Computed values

At the DFT-PBEsol level, Ta (space group Im-3m) (at 4 GPa) shows an average DOS within approximately ±0.2 eV of the Fermi level of 1.279 states/eV per atom, an average Fermi velocity of 6.265 10⁵ m/s, a Voigt–Reuss–Hill shear modulus of 72.31 GPa, an aggregate Young's modulus Y (VRH) of 195.8 GPa, a C11 of 308.2 GPa and a C12 of 181.2 GPa. Experiment gives Ta (Im-3m) at ambient pressure a shear modulus of 70 GPa and a Young's modulus of 186 GPa (wire). Experiment gives Ta (bcc, Im-3m) at ambient pressure a C11 of 261 GPa. Experiment gives Ta (cubic, Im-3m) at ambient pressure a C12 of 154.46 GPa (single crystal, 298 K).